Calculated properties

When He at a vacancy trap on the Al sublattice of ruthenium aluminide (Pm-3m, No. 221) (He with 7 Al and 7 Ru neighbors, one Ru leaving its site to form the antisite Ru_Al) is calculated with r2SCAN meta-GGA, the d<sub>min</sub>(He-Al) is 2.52 Å, the d<sub>min</sub>(He-Ru) is 2.53 Å and the d(He–V_Ru) with the vacancy at the nearest ideal Ru site is 0.13 Å.